According to PBEsol, the band of the antisymmetric C-H stretch of CH3 bonded to N (the highest in wavenumber of 3 such; one mode per cell) at the reacting site before the step O-H* + (O)2Hf(NEtMe)2* → (O)3Hf(NEtMe)* + HNEtMe (earlier: Hf(NEtMe)4 binds at O-H and loses NEtMe as HNEtMe, then the grafted group loses NEtMe as HNEtMe to another O-H) on amorphous SiO2 with 4.1 OH per nm² (1.5 nm² cell) (remark: such values missed their lab check in r2SCAN+rVV10; one small patch, and a learned potential made the glass) has a harm. freq. of 3033 cm-1.